According to TPSS, ordered Sr3Sn0.5Si0.5O (Fm-3m, #225) (remark: doubtful: it includes the strain energy of another functional's geometry) has an energy of mixing from Sr3SnO and Sr3SiO in the Pm-3m structure of 4.503 meV/atom.